Simulation summary

Q: What does r2SCAN+D3(BJ) give for the neutral point defect Vac(S) (site 3 of 3) in Ta₄MoS₃Se₇ [#160] (45-atom cell, from the pure elements)?
A: The ΔEf is 3.26 eV.